First-principles data

Formula & Symmetry & Method & Result \\
\hline
Ti4NiAg & No. 123 & GGA-PBEsol & elastic stiffness c33 167.2 GPa; elastic stiffness c44 83.25 GPa; Poisson's ratio (Hill) 0.316; polycrystalline longitudinal sound velocity 5.790 km/s; transverse elastic wave velocity in the polycrystal 3.005 km/s; Debye temperature Θ_D from the average sound velocity 402.6 K \\
CsRb3Gd4O8 & R-3m & GGA-PBEsol & elastic stiffness c33 142.3 GPa; elastic stiffness c44 28.75 GPa; largest single-site spin moment (m_max) 6.860 μ_B; Poisson's ratio (Hill) 0.268; polycrystalline longitudinal sound velocity 4.605 km/s; transverse elastic wave velocity in the polycrystal 2.591 km/s \\